Simulation summary

We ran PBEsol on HSE06 geometries on the (V_N + V_Si) complex in beta-trisilicon tetranitride (charge 0, spin 1/2, on the N site with 3 Si at a mean 1.73 Å, about Cs symmetry, nucleus: Si with 4 N at 1.62 to 1.78 Å, 3.39 Å from the atom with the most spin, mean of 2 alike) and found that its net unpaired spin inside the atomic Voronoi polyhedron is 0.003 electrons.
When the (Au_Si + B_Si) complex in elemental silicon-I (charge +1, spin 1/2, about C3v symmetry, nucleus: Si with 3 Si at 2.35 to 2.37 Å and 1 Au at 2.51 Å, 4.09 Å from the atom with the most spin, mean of 3 alike) is calculated with r2SCAN on HSE06 geometries (remark: sensitive to the k-mesh), the net unpaired spin inside the atomic Voronoi polyhedron is 0.043 electrons.
When P_Si in sinoite (disilicon dinitride oxide) (charge -2, spin 1/2, about C1 symmetry, nucleus: Si with 1 O at 1.62 Å and 3 N at 1.71 to 1.72 Å, 2.73 Å from the atom with the most spin) is calculated with r2SCAN on HSE06 geometries (remark: this charge is never the stable one), the net unpaired spin inside the atomic Voronoi polyhedron is 0.009 electrons.
When V_Zr in hafnium zirconate (HfZrO4) (Pc) (polar orthorhombic phase, Hf and Zr in alternate (001) planes, charge -1, spin 1/2, about C1 symmetry, nucleus: Hf with 7 O at 2.02 to 2.24 Å, 4.57 Å from the atom with the most spin) is calculated with HSE06 hybrid DFT (remark: the state is in doubt), the net unpaired spin inside the atomic Voronoi polyhedron is 0.001 electrons.
When the (B_Si + Ge_Si) complex in alpha-quartz silicon(IV) oxide (P3221) (charge +1, spin 1, about C1 symmetry, nucleus: Si with 4 O at 1.59 to 1.69 Å, 1.69 Å from the atom with the most spin) is calculated with r2SCAN on HSE06 geometries (remark: HSE06, which gave the structure, may spread the hole too far), the net unpaired spin inside the atomic Voronoi polyhedron is -0.010 electrons.
When F_C in 4H-carborundum (4H polytype, charge 0, spin 1/2, on the quasi-cubic site of C, about Cs symmetry, nucleus: Si with 4 C at 1.89 to 1.90 Å, 2.65 Å from the atom with the most spin, mean of 2 alike) is calculated with PBEsol on HSE06 geometries, the net unpaired spin inside the atomic Voronoi polyhedron is 0.059 electrons.
We ran HSE06 hybrid DFT on N on O's site next to a vacancy of O in monoclinic ZrO2 (P21/c) (charge 0, spin 1/2, on the O site with 4 Zr at a mean 2.21 Å and the O site with 3 Zr at a mean 2.09 Å, about C1 symmetry, nucleus: Zr with 6 O at 2.04 to 2.27 Å, with the most spin) and found that its net unpaired spin inside the atomic Voronoi polyhedron is 0.297 electrons, its local s-channel spin population (PAW-sphere projection) is 0.027 electrons, its p-orbital spin population in the atom's PAW sphere is 0.007 electrons, its d-projected spin magnetization within the atom's PAW sphere is 0.111 electrons and its f-orbital spin population in the atom's PAW sphere is 0.001 electrons.
When a vacancy of Hf in HfO2 (Pca21) (charge -3, spin 1/2, about C1 symmetry, nucleus: Hf with 7 O at 2.03 to 2.26 Å, 3.2 Å from the atom with the most spin) is calculated with PBEsol on HSE06 geometries (remark: this charge is never the stable one; the electron may be partly the host's own), the net unpaired spin inside the atomic Voronoi polyhedron is -0.003 electrons.
When the (O_C + V_C) complex in cubic diamond (carbon) (charge 0, spin 1, about C3v symmetry, nucleus: C with 4 C at 1.54 to 1.55 Å, 2.45 Å from the atom with the most spin, mean of 6 alike) is calculated with r2SCAN on HSE06 geometries, the net unpaired spin inside the atomic Voronoi polyhedron is 0.031 electrons.
When the (V_Ga + V_P) complex in zinc blende gallium monophosphide (F-43m) (charge -3, spin 1/2, about Cs symmetry, nucleus: Ga with 4 P at 2.35 to 2.37 Å, 3.98 Å from the atom with the most spin) is calculated with HSE06 hybrid DFT, the net unpaired spin inside the atomic Voronoi polyhedron is 0.024 electrons, the local s-channel spin population (PAW-sphere projection) is 0.008 electrons, the p-orbital spin population in the atom's PAW sphere is 0.011 electrons and the d-projected spin magnetization within the atom's PAW sphere is 0.004 electrons.
When the (V_O + V_O) complex in zircon-type hafnium(IV) silicate (charge -3, spin 1/2, about C1 symmetry, nucleus: Hf with 6 O at 2.11 to 2.68 Å and 1 Hf at 3.06 Å, 3.06 Å from the atom with the most spin) is calculated with r2SCAN on HSE06 geometries, the net unpaired spin inside the atomic Voronoi polyhedron is 0.212 electrons.